Calculated properties

compound; space group; method; Cr magnetic moment [μB]; U magnetic moment [μB]
Rb₃Cr₂US₆; No. 12; r2SCAN meta-GGA; 3.12; 2.19